Computed values

Calculations on the gas-phase dissociation Ti(OMe)4(OMe2) → Ti(OMe)3(OMe2) + OCH3 with r2SCAN-D4//ωB97X-D3(BJ) (remark: not checked against measurements) yield a bond cleavage energy at 0 K of 4.11 eV. Calculations on the loss of PH3 from Cr(CO)4(PH3) to give Cr(CO)4 in the gas phase with B2GP-PLYP-D3(BJ)//ωB97X-D3(BJ) (remark: not checked against measurements) yield a bond cleavage energy at 0 K of 1.67 eV. Calculations on the gas-phase dissociation CoCl2(thf) → CoCl2 + THF (thf: tetrahydrofuran) with r2SCAN-D4//ωB97X-D3(BJ) (remark: not checked against measurements) yield a bond cleavage energy at 0 K of 0.98 eV. Calculations on the gas-phase dissociation Hf(NMe2)3(SMe) → Hf(NMe2)2(SMe) + NMe2 with r2SCAN-D4//ωB97X-D3(BJ) (remark: not checked against measurements) yield a bond cleavage energy at 0 K of 3.94 eV. With r2SCAN-D4//ωB97X-D3(BJ), we obtain for the gas-phase dissociation NbPhF4 → NbPhF3 + F (remark: not checked against measurements) a bond cleavage energy at 0 K of 5.56 eV. Calculations on the loss of CO from Cr(C2H4)(CO)5 to give Cr(C2H4)(CO)4 in the gas phase with PBE0-D3(BJ)//ωB97X-D3(BJ) (remark: not checked against measurements) yield a bond cleavage energy at 0 K of 1.47 eV. With CCSD(T)//ωB97X-D3(BJ), we obtain for the gas-phase dissociation Co(NH2)(chd) → Co(chd) + NH2 (chd: 1,3-cyclohexadiene) (remark: not checked against measurements; a ground state's spin is unsure; spin-contaminated) a bond cleavage energy at 0 K of 3.61 eV. Calculations on the gas-phase dissociation CoCp(CO)(py) → CoCp(CO) + pyridine (py: pyridine) with PBE0-D3(BJ)//ωB97X-D3(BJ) (remark: not checked against measurements; the double hybrid and the other functionals disagree; a ground state's spin is unsure) yield a bond cleavage energy at 0 K of 0.62 eV. Calculations on the gas-phase dissociation MnCp(CO)(NCMe) → MnCp(NCMe) + CO (NCMe: acetonitrile) with ωB97M-V//ωB97X-D3(BJ) (remark: not checked against measurements; a ground state's spin is unsure) yield a bond cleavage energy at 0 K of 0.16 eV. Calculations on the gas-phase dissociation Fe(dmbd)(CO)3 → Fe(CO)3 + dmbd (dmbd: 2,3-dimethylbutadiene) with B2GP-PLYP-D3(BJ)//ωB97X-D3(BJ) (remark: not checked against measurements; the double hybrid and the other functionals disagree; spin-contaminated) yield a bond cleavage energy at 0 K of 3.80 eV. With ωB97M-V//ωB97X-D3(BJ), we obtain for the gas-phase dissociation InCl2(iPr-amd) → InCl2 + iPr-amd (iPr-amd: N,N'-diisopropylacetamidinato) (remark: not checked against measurements) a bond cleavage energy at 0 K of 3.69 eV. With r2SCAN-D4//ωB97X-D3(BJ), we obtain for the gas-phase dissociation TiCl3(Me-amd) → TiCl2(Me-amd) + Cl (Me-amd: N,N'-dimethylacetamidinato) (remark: not checked against measurements) a bond cleavage energy at 0 K of 3.70 eV.